clean (0001) surface of ruthenium, reaction [C6H6N]* + Ru(C6H6)(chd) → [C6H6N]Ru(C6H6)* + chd (Ru(C6H6)(chd) = (benzene)(1,3-cyclohexadiene)ruthenium) at a full inhibitor layer of aniline (bound by aniline → C6H6N* + ½ H2; 1.9 per nm²), 1.57 nm² cell; rev-vdW-DF2//r2SCAN+rVV10 (remark: not checked against measurements; a spectator ligand has slipped on or left its metal); reaction energy to the fully separated products, referenced to the separated reactants: 0.04 eV
aqueous-phase complex formation equilibrium [Ga(H₂O)₆]³⁺ + CN⁻ ⇄ [Ga(CN)(H₂O)₅]²⁺ + H₂O, ligand, in any protonation state: cyanide; r2SCAN-D4/SMD//B3LYP-D4 with no outer waters (remark: the same calculation in ωB97M-V/SMD missed its lab check; the method's mean absolute error on like measurements is 8.8 log units); base-10 logarithm of the binding constant K at 25 °C: 14.2
O/RhSi(011) with Si termination (MnP-type, b < a < c setting), 1.58 nm² cell; r2SCAN+rVV10//rev-vdW-DF2 (remark: not checked against measurements; lies above a mixture of thinner and denser layers in rev-vdW-DF2); mean energy of formation per adsorbate from O₂(g) at 2.5 per nm²: -2.32 eV
H-covered GaP(001)-2×2, reaction As4(g) → As4* (adsorption of a growth species), one H on each dimer, 1.18 nm² cell; HSE06-D3(BJ)//r2SCAN+rVV10 (remark: not checked against measurements); adsorption energy (negative if bound): -0.90 eV
H_i in a-In-Ga-Zn-O (In:Ga:Zn = 3:2:1), mean over sites; HSE06 + transition-state theory with r2SCAN prefactors (remark: a learned potential made the glass; not checked against measurements); log10 of the proton hop rate (s⁻¹) to another O, lowest-barrier hop, charge state +1, 100 °C: 5.2; log10 of the proton hop rate (s⁻¹) to another O, lowest-barrier hop, charge state +1, 250 °C: 7.3; log10 of the proton hop rate (s⁻¹) to another O, lowest-barrier hop, charge state +1, 400 °C: 8.5
amorphous InGaZnO_x (In/Ga/Zn molar ratio 4/2/3), 14 O atoms (those within 4 Å of the defect) at an O vacancy holding one H (charge +1; as H on metal; the missing O was bonded to 2 In and 2 Ga; nearest metals Ga at 1.8 Å, Ga at 2.1 Å, In at 2.5 Å, In at 2.5 Å and Zn at 3.2 Å); DFT (r2SCAN) (remark: not checked against measurements; a learned potential made the glass; without the cell's charged background, about 0.2 eV higher per unit of positive charge); average O 1s XPS binding-energy shift (initial-state approximation, referenced to the same atoms without the defect): 0.18 eV
Mo (molybdenum) [Im-3m, #229], in shear on (110) along [1-10], other stresses relaxed; DFT (r2SCAN); shortest Mo–Mo bond length at peak stress among bonds present in the unstrained crystal: 2.7 Å; maximum Mo-Mo distance at maximum stress among pairs that are neighbors at zero strain: 3.42 Å
V atom dissolved interstitially in amorphous W₂N, relaxed from the largest voids, mean over sites; DFT (r2SCAN) (remark: not checked against measurements; a learned potential made the glass; the glass settled further at some sites); insertion energy relative to bulk V: -0.91 eV